First-principles data

r2SCAN meta-GGA gives Al on Si's site at the 90° Shockley partial in cubic Si [Fd$\bar{3}$m] (Burgers vector 1/6⟨112⟩, line along ⟨110⟩, glide plane (111), core structure: glide set, with the single-period reconstruction, one defect per 15.4 Å of line) (remark: this method missed its lab check) a segregation energy to the dislocation for charge state -1, sign chosen so that positive means attraction of 0.47 eV.
r2SCAN meta-GGA predicts that Ta on Si's site at the C core of the 30° Shockley partial in cubic C1 Si1 [F$\bar{4}$3m] (Burgers vector 1/6⟨112⟩, line along ⟨110⟩, glide plane (111), core structure: glide set, with its core atoms paired along the line, one defect per 12.3 Å of line) (remark: this method missed its lab check in Si) has a segregation energy to the dislocation for charge state +1, sign chosen so that positive means attraction of 0.93 eV.
HSE06 on r2SCAN geometries gives interstitial Ni at the Ga core of the Lomer edge dislocation in GaAs [F-43m] (Burgers vector 1/2⟨110⟩, line along ⟨110⟩, glide plane (001), core structure: 5/7 ring, one defect per 16.0 Å of line) (remark: the same calculation in r2SCAN missed its lab check in Si; may be much too strong, as the cell's other dislocations add to the shear; includes the potential of a charged line, which depends on the cell; the crystal between the cell's cores is strongly sheared) a binding energy to the dislocation (positive = attractive) at a Fermi level 0.28 eV above the VBM of 0.70 eV and a binding energy to the dislocation (positive = attractive) at a Fermi level 0.69 eV above the VBM of 0.61 eV.